Calculated properties

CdAl2O4 [P-42m] by MACE-MPA-0 (machine-learned potential) => bulk modulus 103 GPa
ZnNi$_5$ [R32] by PET-OMat-S (machine-learned potential) => bulk modulus 182 GPa
Pd$_4$Zn$_3$Ag$_2$ [Immm] by PET-MAD-S 1.6 (machine-learned potential) => bulk modulus 118 GPa
HgCd$_2$Te$_3$ [Imm2] by SG4 => bulk modulus 41 GPa